Simulation summary

| Crystal | Symmetry | System | Theory | Remark | Result | lab value |
|---|---|---|---|---|---|---|
| GdCu2 | Imma | +3% biaxial strain in the (001) plane | DFT (PBEsol) | - | cell volume per atom 18 Å³/atom | - |
| Ti4Ir2Si3Ge | Immm | - | PET-OMat-S (machine-learned potential) | - | K0 170 GPa | - |
| HgZn3Te4 | I-42m | - | PET-OMAD-S+D3(BJ) (machine-learned potential) | - | lowest zone-center optical phonon frequency (negative if imaginary) 31.64 cm^-1 | - |
| WCo4Rh4 | Cm | +1% biaxial strain in the (100) plane | DFT (r2SCAN) | - | magnetic moment per atom 0.9 Bohr magnetons per atom | - |
| Zn3InAlTe6 | R3 | - | DFT (r2SCAN) | - | average electron effective mass 0.22 mₑ | - |
| L12-ordered CoPt3 | - | +1% uniaxial strain along [001], other dimensions held | DFT (r2SCAN) | - | mean density of states in a window of roughly ±0.2 eV centred on EF 0.806 states/eV per atom; Fermi-surface average of vF 4.182 10⁵ m/s; spin polarization near the Fermi level -16.56 %; maximum local spin moment 2.216 μB | unstrained CoPt3 (Cu3Au type, Pm-3m): ordered moment 1.64 μB (for Co, atomically ordered) |
| Lu2Ni4InSi3 | P-4m2 | - | DFT (r2SCAN) | - | cell volume per atom 15 Å³/atom | - |
| BaAu2Si | P6_3/mmc | - | DFT (r2SCAN) | - | E_f -0.5 eV per atom | - |
| AlB2N2As | Fmm2 | - | DFT (LDA) | - | theoretical E_gap 0.9 eV | - |
| PbCdTe2 | P3m1 | - | DFT (PBEsol) | doubtful | harmonic average of the effective mass of holes over crystal directions 0.429 mₑ | - |
| CdSnSe | R3m | - | SevenNet-0 (machine-learned potential) | doubtful: it relaxed to a cell whose proportions differ from the given one's by over 8%; without LO-TO splitting | ω_max(Γ) 209 cm^-1 | - |
| HfTi3Si2C6 | P3m1 | - | hybrid DFT (HSE06) | - | theoretical minimum vertical band gap 1.535 eV | - |
| Ir3AgCu4 | Cm | -0.5% biaxial strain in the (001) plane | PET-OMAD-S (machine-learned potential) | - | elastic strain energy 0.695 meV atom⁻¹; mean in-plane stress (negative in compression) -1.780 GPa | - |
| Sc3CuSiS7 | P6_3 | +3.38% shear strain between [1-100] and [11-20] | hybrid DFT (HSE06) | - | theoretical E_gap 2.6 eV | - |
| AgAu2CoIn2 | P3m1 | - | PBEsol+DMFT | - | maximum long-time d-shell magnetic moment in the paramagnetic phase 0.897 μB; largest instantaneous d-electron local moment 1.562 μB; effective mass enhancement 2.184 | - |
| TiNi2Al5 | I4/mmm | - | PET-OMat-S (machine-learned potential) | without LO-TO splitting | ω_max(Γ) 359 cm^-1 | - |